We ran r2SCAN+rVV10 on ordered Mg0.4Zn0.6O [Imm2] and found that its calculated E_g (direct) is 1.889 eV. In experiments on Mg0.4Zn0.6O (alloy, wurtzite, P63mc), the optical gap is 4.35 eV (film, 298 K, direct-gap plot, excitonic edge, barrier layer, optical transmittance).
We ran HSE06@PBE on a sheet of ordered In0.75Ga0.25Se and found that its calculated E_g (direct) is 2.541 eV.
When ordered W0.75Mo0.25O3 [Cm] (at 5 GPa) is calculated with HSE06@PBE, the calculated E_g (direct) is 2.742 eV.
When a sheet of WSeS (+2.25% uniaxial strain along a shortest lattice vector, other dimensions held) is calculated with HSE06@PBE, the calculated E_g (direct) is 2.011 eV.
We ran HSE06@PBE on BiAlSr2O6 [Fm-3m] (at 3 GPa) and found that its calculated E_g (direct) is 2.137 eV.
When Mo4SrBa3O16 [P1] (-0.75% biaxial strain in the (010) plane) is calculated with AM05, the calculated E_g (direct) is 3.918 eV.
We ran r2SCAN+D4 on MgS [P6_3mc] (+1.5% biaxial strain in the (0001) plane) and found that its calculated E_g (direct) is 3.952 eV.
We ran HSE06@PBE on Ta2Ba2O7 [Imma] and found that its calculated E_g (direct) is 5.023 eV.
We ran RPBE on ZrHf3O8 [Pmm2] and found that its calculated E_g (direct) is 4.738 eV.
When In6ZnGeN8 [P3m1] (+1.12% shear strain between [1-100] and [0001]) is calculated with hybrid DFT (HSE06), the calculated E_g (direct) is 0.578 eV.
We ran PBE0 on SnSSe [Cc] (-1.6% uniaxial strain along [010]) and found that its calculated E_g (direct) is 3.161 eV.
When NiRb2F6 [Fm-3m] is calculated with LDA+U, the calculated E_g (direct) is 2.210 eV.
We ran DFT (PBE) on Sn2ZrPb3O9 [P4mm] and found that its calculated E_g (direct) is 2.280 eV.
We ran DFT (PBEsol) on GeBi3SbTe7 [P3m1] and found that its calculated E_g (direct) is 0.341 eV.
We ran GW (G0W0 from PBE) on Zn3MgS2Se2 [P3m1] and found that its calculated E_g (direct) is 2.913 eV.
When α-Ge3N4 (-1% biaxial strain in the (0001) plane) is calculated with HSE06@PBE, the calculated E_g (direct) is 4.002 eV.